Computed values

Zr_W with an adjacent Se vacancy in freestanding single-layer 2H-WSe2 was studied in DFT-HSE06 (remark: a lower bound, as the guest's own compounds aren't counted; not checked against measurements), where its zero-charge defect formation energy, tungsten-rich growth conditions, bulk hcp Zr as reference phase equals 0.74 eV and its zero-charge defect formation energy, selenium-rich growth conditions, bulk hcp Zr as reference phase equals -0.23 eV.
intralayer interstitial H in free-standing monolayer MoS2 (2H phase) was studied in rev-vdW-DF2 (remark: the same atoms are lower as another defect; not checked against measurements), where its formation energy for charge state q = 0, with H2 gas as the source equals 1.76 eV.
Within DFT-HSE06, intralayer interstitial H in free-standing monolayer WS2 (2H phase) (remark: the same atoms are lower as another defect; not checked against measurements) is found to have a formation energy for charge state q = 0, with H2 gas as the source of 2.06 eV.